First-principles data

* HfNb₃Si₄ (space group Pmmm), at 16 GPa: PET-MAD-S 1.6 (machine-learned potential) cell volume per atom 15 Å3/atom
* Bi₃N₄, two-dimensional structure: LDA WF 6.4 eV
* HfW₂Ge₃Si₃ (space group I4mm), on the lattice of VW2Ge3Si3: PBEsol density of states N(E) averaged over approximately EF ± 0.2 eV 0.195 states/eV per atom
* RuNbO₄ (space group Cmmm), -1.2% biaxial strain in the (001) plane: PBE calculated E_gap 0.0 eV
* In₂GaAs₃ (space group I-4m2), +3% biaxial strain in the (001) plane, other dimensions held: PBEsol average nearest-neighbor distance ⟨dNN⟩ 2.608 Å, distance from arsenic to the closest atom in its first coordination shell 2.550 Å, distance from As to its farthest first-shell neighbor 2.672 Å
* Mo₁₁Fe₂Ni₁₃ (space group R-3m): PBE unit cell dimension a 4.729 Å, c-axis length 51.60 Å
* Hg2STe (space group P63mc): PBEsol lowest optical-branch frequency at the BZ center (negative for an imaginary mode) 15.29 cm⁻¹
* ZrNb7N8 (space group C2/m), +1% biaxial strain in the (010) plane: r2SCAN calculated E_gap 0.0 eV
* HfWN₂ (space group P-6m2), -1.6% uniaxial strain along [0001]: revPBE density of states N(E) averaged over approximately EF ± 0.2 eV 0.345 states/eV per atom
* HfZrSn₂Te₈, two-dimensional structure: PBEsol average nearest-neighbor distance ⟨dNN⟩ 2.880 Å, z_max − z_min of the atomic positions 3.552 Å, unit cell dimension a 7.828 Å, cell parameter along the b axis 14.25 Å, average distance from the Te site to its 3 nearest neighbors 2.918 Å
* rock-salt AgBr (space group Fm-3m), +1% biaxial strain in the (111) plane, other dimensions held: GFN1-xTB (tight binding) ΔE vs. the undeformed cell 1.745 meV atom⁻¹, mean in-plane stress (negative in compression) 1.095 GPa
* ordered Ga₀.₅Al₀.₅P (space group P3m1), +1.6% uniaxial strain along [0001], other dimensions held: PBE lowest optical-branch frequency at the BZ center (negative for an imaginary mode) 94.30 cm⁻¹
* Cs₂Ni₃P₂I₂ (space group Fmm2): PBEsol me* 0.77 m₀
* HfZrGe2O8 (space group I-4), -2% biaxial strain in the (001) plane: HSE06@PBE calculated lowest direct band-gap energy E_dir 6.332 eV
* AlGa₃SbP₃ (space group R3m): PBEsol (remark: without LO-TO splitting) highest Γ-point phonon frequency 403 cm⁻¹
* Fe₃Co₄Pt (space group I4/mmm): EAM (force field) (remark: doubtful: it relaxed to a cell whose proportions differ from the given one's by over 8%) bulk modulus 220 GPa